La₄MnOSe₆ (P6₃mc, hexagonal); HSE06 hybrid DFT; theoretical direct band gap: 2.94 eV